DFT results

An O atom (bonded to 2 Ga and 1 Zn; 3.05 Å from the defect) at an O vacancy (charge 0; the missing O was bonded to 2 In and 2 Zn; nearest metals In at 1.7 Å, Zn at 1.8 Å, In at 2.4 Å, Ga at 3.0 Å and Zn at 3.5 Å) in InGaZnO₄ in the amorphous state was studied in r²SCAN (remark: not checked against measurements; a learned potential made the glass; includes a lasting rearrangement of the glass; with the core hole its sign may differ), where its initial-state O 1s binding-energy shift (relative to its element's mean in the defect-free film) equals 0.46 eV and its initial-state O 1s binding-energy shift (relative to the same atom without the defect) equals -0.23 eV.